DFT results

r2SCAN run on Cd2 Hg1 Mg2 S5 (Cm), (010)-oriented surface, 8.2-Å-thick slab finished: ionization potential = 6.42 eV
r²SCAN+rVV10 run on F6 In1 Sc1 Sn1 (P3), sheet, layer count 2 (remark: doubtful) finished: electron affinity = 4.25 eV